thermal ALD of Ni onto the Ni(111) surface, Ni(EtCp)2 pulse then H2O pulse, doses: 10 Pa for 2 s then 100 Pa for 10 s, with 5 s purges; a mean-field microkinetic model on rev-vdW-DF2 (worse than guessing on published processes) (remark: this model missed its lab check; may miss an oxide, with no Hubbard U; the model has no sink for the precursor's carbon, so any that stays limits growth; self-limited growth); net per-cycle Ni growth at 400 °C: 1.9 atoms/nm²
sequential thermal exposure of Ni/Si-terminated NiSi(010) (axes b < a < c) to Ni(PF3)4 and then Si3H8 for NiSi ALD, doses: 10 Pa for 2 s then 100 Pa for 10 s, with 5 s purges; a mean-field microkinetic model on optB88-vdW//rev-vdW-DF2 (worse than guessing on published processes) (remark: this model missed its lab check; no growth of NiSi; that may be false, as this functional puts deposition too far uphill); net per-cycle Ni growth at 400 °C: 0.00 atoms/nm²; net per-cycle Si growth at 400 °C: 0.00 atoms/nm²